DFT results

At the ωB97X-D3(BJ) level, gaseous Mo(vtms)(CO)5⁻ (doublet, in loosely held pieces, anion of: pentacarbonyl(vinyltrimethylsilane)molybdenum) shows a Mo partial atomic charge (Hirshfeld) of 0.15 e and a Hirshfeld spin density on Mo of 0.27.